| Compound | Symmetry | System | Method | Remark | Result |
|---|---|---|---|---|---|
| Ti$_{3}$Co$_{3}$SiGe$_{2}$ | P-6 | - | DFT-PBE | - | DOS within ~0.4 eV of E$_{F}$ 0.767 states/eV per atom; spin polarization P close to the Fermi level 3.09 %; highest spin moment of any atom 0.177 μB |
| platinum nickel germanide PtNiGe$_{2}$ | Pmn2$_{1}$ | (100) surface, film thickness 7.2 Å | DFT-PBE | - | DOS within ~0.4 eV of E$_{F}$ 0.502 states/eV per atom |
| InLiO | Cmmm | Pb substituting for In, under -0.8% of biaxial strain in the (110) plane (on the ordered crystal's own axes), 1 in 8 | DFT (LDA) | - | DOS within ~0.4 eV of E$_{F}$ 0.146 states/eV per atom |
| Si$_{6}$C$_{5}$Ge | P1 | - | DFT-PBE | - | DOS within ~0.4 eV of E$_{F}$ 0.085 states/eV per atom |
| bismuth scandium indium nitride BiSc$_{2}$InN$_{4}$ | P4/mmm | neutral Bi monovacancy, 32 atoms per supercell | DFT-PBE | - | DOS within ~0.4 eV of E$_{F}$ 0.134 states/eV per atom |
| YSe (yttrium monoselenide) | I4/mmm | I substituting for Se, -2.4% biaxial strain in the (001) plane, 1/16 doping | DFT-r2SCAN | - | DOS within ~0.4 eV of E$_{F}$ 0.463 states/eV per atom |
| NiCuAl3 | P-3m1 | - | SCAN | - | DOS within ~0.4 eV of E$_{F}$ 0.191 states/eV per atom |
| MnNbBr6 | P-31m | S substituting for Br, 5.56% S | vdW-DF-C09 | - | DOS within ~0.4 eV of E$_{F}$ 0.312 states/eV per atom; spin polarization P close to the Fermi level 9.07 %; total spin magnetic moment of the cell 12.81 μB; highest spin moment of any atom 4.128 μB |
| Ti$_{4}$Ni$_{4}$GeSi$_{3}$ | Pm | Ag substituting for Ni (site 1 of 4), Ag doping level: 25% | DFT-r2SCAN | doubtful: the average over energy may be far from the value at the Fermi level itself, and can even change the other way | DOS within ~0.4 eV of E$_{F}$ 0.533 states/eV per atom |
| Sn$_{4}$S$_{5}$TeSe$_{2}$ | Cm | neutral S monovacancy (site 4 of 4), 24 atoms per supercell | r2SCAN+D3(BJ)-ATM | - | DOS within ~0.4 eV of E$_{F}$ 0.103 states/eV per atom |
| WRuN | P4/nmm | - | DFT-PBEsol | - | DOS within ~0.4 eV of E$_{F}$ 0.659 states/eV per atom |
| Ta3Mo2C5 | C2/m | Nb substituting for Ta (site 1 of 2), 1 in 9 | DFT-PBE | doubtful: the cells may differ in a second way, such as a distortion that only some of them made, so their differences needn't come from the stated change | DOS within ~0.4 eV of E$_{F}$ 0.376 states/eV per atom |